orthorhombic ZnGeN2 (Pna21), +1% uniaxial strain along [100] by PET-MAD-S 1.6 (machine-learned potential) → total energy per atom referenced to zero strain 0.959 meV atom⁻¹, uniaxial tensile stress (negative in compression) 2.726 GPa
IrY₂Si (Amm2), ε_[001] = -1%, uniaxial by r2SCAN+SOC → mean atomic volume 21.9 Å^3/atom
Ca4AsSbO (I4mm) by DFT (LDA) (remark: doubtful) → orientationally averaged electronic relative permittivity ε_r,∞ 8.775, long-wavelength index of refraction (isotropic average) 2.962
LaPdPb (P63mc) by DFT (r2SCAN) → mean atomic volume 25.7 Å^3/atom